SbS₂, two-dimensional crystal
functional: HSE03
remark: doubtful: the cell's symmetry or starting geometry may have kept it from a lower structure
electron affinity χ: 3.19 eV

delafossite PdCoO2 (R-3m), (11-20) surface, 4.2 Å film
functional: DFT (LDA)
remark: doubtful: it includes the strain energy of another functional's geometry
γ_surf: 2.07 J/m²

HfZrCu₂Sn₄ (P4mm, tetragonal), yttrium substitutional on zirconium (Y_Zr), site fraction 1/4
functional: r²SCAN+SOC
remark: doubtful: it includes the strain energy of another functional's geometry
substitution energy E_sub: -0.52 eV

KTaO3 (Pm-3m), As substituting for Ta, 25% As
functional: DFT-r2SCAN
unit-cell edge length a: 3.931 angstrom
average distance from the dopant site to its 6 nearest neighbors: 1.892 angstrom
relative change in volume per atom: -4.819 %

Mg₅Sn₂ (C2/c, monoclinic), neutral tin vacancy (V_Sn), Mg-rich limit, 28-atom supercell
functional: r²SCAN+SOC
remark: doubtful: it includes the strain energy of another functional's geometry
defect formation energy: 1.05 eV

MnFe₆Ga (P-6m2, hexagonal), neutral iron vacancy (V_Fe) (site 2 of 2), 24-atom host supercell, chemical potentials taken from the elemental phases
functional: DFT-r2SCAN
defect formation energy: 1.07 eV

Y₃O (P6₃22, hexagonal), neutral interstitial oxygen (Oᵢ), cell size N_atoms = 24
functional: rMGGAC
average DOS within approximately ±0.4 eV of the Fermi level: 1.013 states/eV per atom

NbCu₂ (I4/mmm, tetragonal), (100) surface, film 4.1 angstroms in thickness
functional: DFT-PBEsol
average DOS within approximately ±0.2 eV of the Fermi level: 0.953 states/eV per atom

Sc3Si5 (P1)
functional: SCAN+rVV10
average DOS within approximately ±0.4 eV of the Fermi level: 0.296 states/eV per atom

K₃ReH₆ (Fm-3m, cubic), (110) surface, film 6.0 angstroms in thickness
functional: DFT-HSE06
total magnetic moment per atom: 0.20 μB per atom

hafnon (hafnium orthosilicate), (110) surface, film 7.0 angstroms in thickness
functional: PBE0@PBE
electron affinity χ: 2.64 eV

fcc Fe (Fm-3m), Al substituting for Fe, 1 in 27
functional: r²SCAN+rVV10
average DOS within approximately ±0.4 eV of the Fermi level: 0.809 states/eV per atom
near-EF spin polarization: -67.34 %
total spin moment per cell: 72.51 Bohr magnetons
largest single-site spin moment (m_max): 2.918 Bohr magnetons

Au₄InSnSb₂ (I4/mmm, tetragonal), (100) surface, film 11.3 angstroms in thickness
functional: DFT-r2SCAN
vacuum work function: 4.53 eV

Rh₃CoNi₁₂ (P4/mmm, tetragonal)
functional: PET-OMat-S (machine-learned potential)
elastic constant C44: 130.1 GPa
Poisson's ratio (Voigt–Reuss–Hill average): 0.300

MgZn₇S₇Se (P3m1, trigonal), neutral sulfur vacancy (V_S) (site 7 of 7), 48-atom host supercell, chemical potentials taken from the elemental phases
functional: MS0
remark: doubtful: it includes the strain energy of another functional's geometry
defect formation energy: 4.04 eV

Ba₃AlO₅ (I4/mcm, tetragonal), zinc substitutional on aluminum (Zn_Al), site fraction 1/8
functional: vdW-DF-cx
remark: doubtful: it includes the strain energy of another functional's geometry
substitution energy E_sub: 5.66 eV